r²SCAN predicts that a Ga atom (bonded to 5 O; 3.69 Å from the defect) at an O vacancy (charge 0; the missing O was bonded to 1 In, 2 Ga and 1 Zn; nearest metals In at 1.6 Å, Zn at 2.0 Å, Ga at 2.3 Å, Ga at 2.5 Å and Ga at 2.8 Å) in InGaZnO4 in the amorphous state (remark: not checked against measurements; a learned potential made the glass; with the core hole its sign may differ) has an initial-state Ga 1s binding-energy shift (relative to its element's mean in the defect-free film) of 0.09 eV and an initial-state Ga 1s binding-energy shift (relative to the same atom without the defect) of 0.03 eV.